According to DFT (r2SCAN), layered antiperovskite Li7O2Br3 has a bulk over shear modulus of 1.41, a longitudinal sound speed of 4.90 km/s, a transverse sound speed of 2.96 km/s, a mean sound speed of 3.27 km/s, a Debye temperature of 405 K and a minimum lattice thermal conductivity of 1.0 W/(m K).
At the DFT (r2SCAN) level, Cu3CaO4 (space group Pm-3n) shows a bulk over shear modulus of 2.38, a longitudinal sound speed of 6.76 km/s, a transverse sound speed of 3.51 km/s, a mean sound speed of 3.93 km/s, a Debye temperature of 532 K and a minimum lattice thermal conductivity of 1.6 W/(m K).
At the r²SCAN+rVV10 level, Y4TeSe3 (space group P63/mmc) (remark: metallic, and in good metals electrons carry most of the heat) shows a bulk over shear modulus of 2.19, a longitudinal sound speed of 4.67 km/s, a transverse sound speed of 2.49 km/s, a mean sound speed of 2.78 km/s, a Debye temperature of 283 K and a minimum lattice thermal conductivity of 0.63 W/(m K).
At the DFT (r2SCAN) level, MgNbRu2 (space group P4/mmm) (remark: metallic, and in good metals electrons carry most of the heat) shows a bulk over shear modulus of 2.02, a longitudinal sound speed of 5.81 km/s, a transverse sound speed of 3.18 km/s, a mean sound speed of 3.54 km/s, a Debye temperature of 424 K and a minimum lattice thermal conductivity of 1.1 W/(m K).
At the r²SCAN+rVV10 level, Cs4P2Se9 (space group C2/c) shows a bulk over shear modulus of 2.16, a longitudinal sound speed of 2.39 km/s, a transverse sound speed of 1.28 km/s, a mean sound speed of 1.43 km/s, a Debye temperature of 130 K and a minimum lattice thermal conductivity of 0.26 W/(m K).
According to r²SCAN+U, VKOF3 (space group C2/m) has a bulk over shear modulus of 1.68, a longitudinal sound speed of 4.59 km/s, a transverse sound speed of 2.65 km/s, a mean sound speed of 2.94 km/s, a Debye temperature of 356 K and a minimum lattice thermal conductivity of 0.91 W/(m K).
At the DFT (r2SCAN) level, PtPd2Ti3 (space group P4/mmm) (remark: metallic, and in good metals electrons carry most of the heat) shows a bulk over shear modulus of 2.44, a longitudinal sound speed of 5.28 km/s, a transverse sound speed of 2.72 km/s, a mean sound speed of 3.04 km/s, a Debye temperature of 364 K and a minimum lattice thermal conductivity of 0.96 W/(m K).
According to DFT (r2SCAN), Zr4CoRh (space group I422) (remark: metallic, and in good metals electrons carry most of the heat) has a bulk over shear modulus of 4.46, a longitudinal sound speed of 4.51 km/s, a transverse sound speed of 1.87 km/s, a mean sound speed of 2.12 km/s, a Debye temperature of 235 K and a minimum lattice thermal conductivity of 0.64 W/(m K).